DFT results

Compound  Symmetry  System  Theory  Volume per atom [Å3/atom]
tetragonal As₂Ca₂Cl₂OTi₂  I4/mmm  (001) in-plane biaxial strain of -1.5%  DFT-PBEsol  18.2
V3GeN  Cmcm  +1.2% biaxial strain in the (001) plane  CHGNet 0.3.0 (machine-learned potential)  12.1